Simulation summary

Formula  Symmetry  Case  Theory  Remark  Isotropic ⁷⁵As hyperfine coupling a [MHz]  Axial ⁷⁵As hyperfine coupling b (A∥ = a + 2b) [MHz]
zinc-blende gallium arsenide  F-43m  N–O complex (N_{As}–O_{As}), charge 0, spin 1/2, about Cs symmetry, nucleus: As with 4 Ga at 2.44 to 2.55 Å, 2.55 Å from the atom with the most spin, mean of 2 alike  PBEsol on HSE06 geometries  this charge is never the stable one; the isotropic part lacks core polarization; in a test radical the isotropic part was over 25% off the all-electron value  126  20.2